Computed values

CaFePN (P4/nmm) by MACE-MPA-0 (machine-learned potential) (remark: without LO-TO splitting) => maximum zone-center phonon frequency (no LO-TO splitting) 1009 cm^-1
D022 NbAl3, cobalt incorporated on the aluminum sublattice (site 2 of 2), 1 in 27 by HSE12 (remark: doubtful) => total spin moment m_s of the cell 2.804 Bohr magnetons